Calculated properties

1. MgCrF6 (space group P312): r²SCAN+U mean Bader basin volume V_Bader of Mg 4.6 Å³, mean Bader basin volume V_Bader of Cr 6.3 Å³, mean Bader basin volume V_Bader of F 13.1 Å³
2. tetragonal Co3Rh4 (space group No. 139): DFT (r2SCAN) mean Bader basin volume V_Bader of Co 10.4 Å³, mean Bader basin volume V_Bader of Rh 14.7 Å³
3. rhombohedral K4NaF5 (space group No. 166): DFT (r2SCAN) mean Bader basin volume V_Bader of K 19.0 Å³, mean Bader basin volume V_Bader of Na 9.0 Å³, mean Bader basin volume V_Bader of F 17.7 Å³
4. Cs3MnO4 (space group Imm2): r²SCAN+U mean Bader basin volume V_Bader of Cs 35.5 Å³, mean Bader basin volume V_Bader of Mn 8.0 Å³, mean Bader basin volume V_Bader of O 18.3 Å³